Calculated properties

Crystal; Symmetry; Method; STH binding energy [eV]; Self-trapped hole level depth [eV]
F₁₂InK₃Zn₄; Im-3m, #229; r2SCAN+rVV10; 1.57; 3.29
Ga2S3; Cmc21; r2SCAN+rVV10; 0.19; 0.56
O₃SiSn; P2/c, #13; r2SCAN meta-GGA; 0.61; 1.46
F₆KNaO₂Sn₂; Pnma, #62; r2SCAN meta-GGA; 1.48; 3.15
F₁₁H₈N₃O₂Zn₈; P1, #1; r2SCAN meta-GGA; 1.04; 2.38
La₂O₃SSr; R3m, #160; r2SCAN meta-GGA; 0.16; 1.17
Rb4NaVWO4F8; Pmm2; r2SCAN+rVV10; 1.13; 2.78
AgAl₄Na₃O₈; P-4, #81; r2SCAN meta-GGA; 0.88; 1.99
K4BaO(CN2)2; C2/m; r2SCAN meta-GGA; 0.57; 1.70
RaSi3O7; P21; r2SCAN meta-GGA; 1.13; 2.62
Na2CN2; C2/m; r2SCAN meta-GGA; 0.54; 1.36
B₄BiO₁₂Sc₂Y; P1, #1; r2SCAN meta-GGA; 0.71; 1.87
Bi8Ge6O23(O2); P1; r2SCAN meta-GGA; 1.18; 2.75
ZnB2O4; I-4; r2SCAN meta-GGA; 0.75; 2.28
GaIrO3; R-3; r2SCAN meta-GGA; 0.32; 0.80
AgAlLaO₆Ta; P4/nmm, #129; r2SCAN meta-GGA; 1.27; 1.93
Bi₂O₁₁S₃; Cc, #9; r2SCAN meta-GGA; 1.49; 3.17
HfMo₂O₈; P-31c, #163; r2SCAN+rVV10; 0.95; 2.39
KGaTiO4; I-4; r2SCAN meta-GGA; 0.94; 2.06
GeInNaO₄; Pnma, #62; r2SCAN meta-GGA; 0.68; 1.81
A-type O₃Y₂; P-3m1, #164; r2SCAN meta-GGA; 0.33; 1.32
BIBO (B₃BiO₆); -; r2SCAN meta-GGA; 0.53; 2.03
GaAs3O9; Cc; r2SCAN meta-GGA; 0.87; 2.18
BeSiO3; Ibam; r2SCAN meta-GGA; 0.63; 2.11